DFT results

We ran ωB97M(2) with measured sublimation enthalpies on the reaction 1/2 [RuCl2(CO)3]2(g) + 1/3 B2H6(g) → Ru(s) + 2/3 BCl3(g) + 3 CO(g) + H2(g) (remark: the same calculation in ωB97M-V missed its lab check) and found that its reaction enthalpy ΔH at T = 298 K is 1.57 eV.
When the reaction Mo(N(CH3)2)4(g) + 8/3 AlH3(N(CH3)3)(g) → Mo(s) + 8/3 AlH2(N(CH3)2)(g) + 8/3 N(CH3)3(g) + HN(CH3)2(g) + 1/2 H2(g) + 1/6 N2(g) + 2/3 CH4(g) is calculated with ωB97M(2) with measured sublimation enthalpies (remark: the same calculation in ωB97M-V missed its lab check), the reaction enthalpy ΔH at T = 298 K is -1.09 eV.